Computed values

According to r2SCAN+rVV10, bis(1-dimethylamino-2-propoxo)nickel adsorbed on a-Si3N4 surface bearing 4.3 NH2 groups and 4.3 NH groups per nm² (cell footprint 2.33 nm²) (remark: a lower, reacted state exists; one patch of a glass that a learned potential made; the slab has a lower form) has a d_min(O_molecule–H_surface) of 2.08 Å and a net QTAIM (Bader) charge of the adsorbed species of 0.02 e. At the r2SCAN+rVV10 level, tricarbonyl(trimethylenemethane)ruthenium adsorbed on a full inhibitor layer of aniline (bound by aniline + OH* → C6H6N* + H2O; 3.6 per nm²), less one molecule per cell, on wz-CoO(0001) with 5.7 bridging OH nm⁻², as a model of the native oxide on cobalt (cell footprint 1.40 nm²) shows a d_min(O_molecule–H_surface) of 2.41 Å, a precursor Ru height above the top non-hydrogen atom of the undisturbed layer of 1.2 Å and a net QTAIM (Bader) charge of the adsorbed species of -0.03 e.